Computed values

An O atom (neighbours In at 2.07 Å (which has 4 O), Zn at 2.21 Å (5 O), In at 2.27 Å (5 O), In at 2.30 Å (4 O); 2.76 Å from the defect) at an O vacancy (charge +1; the missing O was bonded to 1 In, 1 Ga and 1 Zn; nearest metals In at 2.3 Å, Zn at 2.3 Å, Ga at 2.6 Å, Zn at 3.2 Å and Zn at 3.4 Å) in amorphous InGaZnO4 of low density (5.53 g/cm³) was studied in HSE06 on r2SCAN geometries (remark: a learned potential made the glass; it may ionize in a larger cell), where its l = 0 component of the spin population in the atom's PAW augmentation sphere equals 0.012 electrons and its p-orbital spin population in the atom's PAW sphere equals 0.065 electrons.